crystal & system & functional & remark & result \\
\hline
unsupported (100) nanosheet comprising 6 cationic layers of m-HfO$_{2}$ (P21/c) & double-sided HF adsorption, 2 per side per 27 Å² cell & r2SCAN+rVV10 & not checked against measurements; sensitive to the arrangement of H; the k-mesh can miss a band edge & energy from the valence band maximum to the vacuum level (average of both surfaces) 7.97 eV; electron affinity averaged over both surfaces 3.24 eV; theoretical band-gap energy (counting any surface states) 4.7 eV \\
a free-standing (101) film of 5 cation layers cut from tetragonal (P42/nmc) Hf0.5Zr0.5O2 & indexed on a 3.6 × 3.6 × 5.2 Å cell, Hf and Zr in alternate planes, with 4 HF taken up on each face per 45 Å² cell & r2SCAN+rVV10 & the same calculation in HSE06 missed its lab check; it may have no barrier to the lower form; sensitive to the arrangement of H; only metastable; the k-mesh can miss a band edge & ionisation energy from the bulk band edge (face with the higher vacuum level) 7.32 eV; ionisation potential from the bulk valence band maximum at the lower-vacuum-level face 7.29 eV \\
unsupported 8-cation-layer ZrO$_{2}$ (100) slab cleaved from the tetragonal P42/nmc phase & 1 O removed from each face of the 37 Å² slab cell with 2 Cl added for each one, indexed using cell edges of 3.6, 3.6 and 5.2 Å & one-shot HSE06 on r2SCAN+rVV10 orbitals and geometries & not checked against measurements; the k-mesh can miss a band edge & energy from the valence band maximum to the vacuum level (average of both surfaces) 8.90 eV; electron affinity averaged over both surfaces 3.87 eV; theoretical band-gap energy (counting any surface states) 5.0 eV \\